| Crystal | Case | Theory | Remark | Result |
|---|---|---|---|---|
| regular O atom near the a-Al2O3/a-In3GaZn2O8 interface | 0.1 Å into the amorphous In3GaZn2O8 from interface 1, total charge +1, reaction: O-H → H on another O, sought towards the channel's middle | HISS | one path at one site in one model; not checked against measurements | forward barrier 0.45 eV; reverse barrier 0.89 eV; reaction energy (final less initial state) -0.44 eV |
| a regular Si-O bond near the interface of amorphous HfO2 on amorphous SiO2 | 1.3 Å into the amorphous SiO2 from interface 1, total charge 0, reaction: Si-O + H2 → Si-H + H-O | r2SCAN | one path at one site in one model; not checked against measurements | forward barrier 3.96 eV |
| a-HfO2/a-InGaZnO4 interface with a nearby oxygen vacancy | 1.0 Å into the amorphous InGaZnO4 from interface 1, total charge 0, reaction: the O vacancy + H2 → 2 H on its cations | r2SCAN+rVV10 | one path at one site in one model; an end point may not be fully relaxed; not checked against measurements | forward barrier 0.95 eV; reverse barrier 0.51 eV; reaction energy (final less initial state) 0.43 eV |
| a Si dangling bond (backed by two Si and one O) near the interface of HfSiO4 on Si(001) | 0.7 Å into the Si from interface 1, the upper (001) face of Si against HfSiO4, total charge 0, reaction: Si• + H2 → Si-H + H | LC-ωPBE | one path at one site in one model; the released atom ends up bonded, not free; the same calculation in HSE06 missed its lab check | forward barrier 1.00 eV |